{"compound": "Y2RuSi", "space_group": "Amm2", "method": "DFT (r2SCAN)", "modulus of elasticity in shear [GPa]": 33, "modulus of elasticity [GPa]": 89}
{"compound": "Cs7In7Al2S16", "space_group": "P1", "method": "r2SCAN+rVV10", "modulus of elasticity in shear [GPa]": 12, "modulus of elasticity [GPa]": 31}
{"compound": "CuBe3AlO5", "space_group": "R3m", "method": "DFT (PBEsol)", "modulus of elasticity in shear [GPa]": 117, "modulus of elasticity [GPa]": 295}
{"compound": "BaYSbS", "space_group": "P4/nmm", "method": "r2SCAN+rVV10", "modulus of elasticity in shear [GPa]": 32, "modulus of elasticity [GPa]": 80}
{"compound": "BeSiP2", "space_group": "I-42d", "method": "DFT (r2SCAN)", "modulus of elasticity in shear [GPa]": 76, "modulus of elasticity [GPa]": 183}
{"compound": "Ca8La8MnFe8Ta7O48", "space_group": "P1", "method": "r2SCAN+U", "modulus of elasticity in shear [GPa]": 63, "modulus of elasticity [GPa]": 166}
{"compound": "Cr2GeC MAX phase", "space_group": "P6_3/mmc", "method": "DFT (PBEsol)", "modulus of elasticity in shear [GPa]": 92, "modulus of elasticity [GPa]": 241, "lab value": "shear modulus = 80 GPa (211 MAX phase), Young's modulus = 245 GPa"}
{"compound": "Mn3Pd", "space_group": "Pmmm", "method": "DFT (r2SCAN)", "modulus of elasticity in shear [GPa]": 44, "modulus of elasticity [GPa]": 115}
{"compound": "KBiS2", "space_group": "R-3m", "method": "r2SCAN+rVV10", "modulus of elasticity in shear [GPa]": 27, "modulus of elasticity [GPa]": 67}
{"compound": "Zr3Ag2Zn2", "space_group": "I4/mmm", "method": "DFT (r2SCAN)", "modulus of elasticity in shear [GPa]": 38, "modulus of elasticity [GPa]": 103}
{"compound": "CaIn2As2", "space_group": "R-3m", "method": "DFT (r2SCAN)", "modulus of elasticity in shear [GPa]": 34, "modulus of elasticity [GPa]": 83}
{"compound": "Pr7O8Te2", "space_group": "I4mm", "method": "r2SCAN+rVV10", "modulus of elasticity in shear [GPa]": 24, "modulus of elasticity [GPa]": 61}
{"compound": "Ni2Mo3O12", "space_group": "Pbcn", "method": "r2SCAN+U", "modulus of elasticity in shear [GPa]": 33, "modulus of elasticity [GPa]": 77}
{"compound": "Cu4WO5", "space_group": "I4", "method": "DFT (r2SCAN)", "modulus of elasticity in shear [GPa]": 40, "modulus of elasticity [GPa]": 111}
{"compound": "HgSn(BO3)2", "space_group": "R-3", "method": "r2SCAN+rVV10", "modulus of elasticity in shear [GPa]": 43, "modulus of elasticity [GPa]": 118}
{"compound": "L12 NiAu3", "method": "DFT (r2SCAN)", "modulus of elasticity in shear [GPa]": 20, "modulus of elasticity [GPa]": 57}
{"compound": "MgHg2CdGe2Si2P8", "space_group": "P-4", "method": "DFT (r2SCAN)", "modulus of elasticity in shear [GPa]": 40, "modulus of elasticity [GPa]": 104}
{"compound": "Co2InSe2", "space_group": "I4/mmm", "method": "r2SCAN+rVV10", "modulus of elasticity in shear [GPa]": 24, "modulus of elasticity [GPa]": 61}
{"compound": "Zn8B12O25", "space_group": "P-43m", "method": "r2SCAN+rVV10", "modulus of elasticity in shear [GPa]": 93, "modulus of elasticity [GPa]": 236}
{"compound": "La16Ni7VO24F16", "space_group": "P1", "method": "r2SCAN+U", "modulus of elasticity in shear [GPa]": 45, "modulus of elasticity [GPa]": 119}
{"compound": "PaS2I", "space_group": "Cmcm", "method": "r2SCAN+rVV10", "modulus of elasticity in shear [GPa]": 21, "modulus of elasticity [GPa]": 53}
{"compound": "TmMg2SbN4", "space_group": "P2/c", "method": "r2SCAN+rVV10", "modulus of elasticity in shear [GPa]": 136, "modulus of elasticity [GPa]": 325}
{"compound": "NaSrZnSiC6", "space_group": "P3m1", "method": "DFT (r2SCAN)", "modulus of elasticity in shear [GPa]": 60, "modulus of elasticity [GPa]": 148}
{"compound": "NiCo2Te6", "space_group": "C2/m", "method": "DFT (r2SCAN)", "modulus of elasticity in shear [GPa]": 40, "modulus of elasticity [GPa]": 101}
{"compound": "KSr2YPtZn3", "space_group": "Cm", "method": "r2SCAN+rVV10", "modulus of elasticity in shear [GPa]": 8, "modulus of elasticity [GPa]": 21}
{"compound": "FeZr4Ru3Te4", "space_group": "I-42m", "method": "r2SCAN+rVV10", "modulus of elasticity in shear [GPa]": 71, "modulus of elasticity [GPa]": 185}
{"compound": "TlCu3Ni3Ga(P2O7)4", "space_group": "P1", "method": "r2SCAN+U", "modulus of elasticity in shear [GPa]": 48, "modulus of elasticity [GPa]": 121}
{"compound": "Mg2TlIn5Si2As2P8", "space_group": "P-421m", "method": "DFT (r2SCAN)", "modulus of elasticity in shear [GPa]": 33, "modulus of elasticity [GPa]": 86}
{"compound": "Hf2TiO6", "space_group": "Pbca", "method": "DFT (r2SCAN)", "modulus of elasticity in shear [GPa]": 92, "modulus of elasticity [GPa]": 240}
{"compound": "Ni4AuGa3", "space_group": "Cmmm", "method": "DFT (r2SCAN)", "modulus of elasticity in shear [GPa]": 51, "modulus of elasticity [GPa]": 140}
{"compound": "AgIn3P2Te2", "space_group": "P-4m2", "method": "r2SCAN+rVV10", "modulus of elasticity in shear [GPa]": 20, "modulus of elasticity [GPa]": 54}
{"compound": "K2Sc12Ge3P2S10", "space_group": "C2/m", "method": "DFT (r2SCAN)", "modulus of elasticity in shear [GPa]": 38, "modulus of elasticity [GPa]": 93}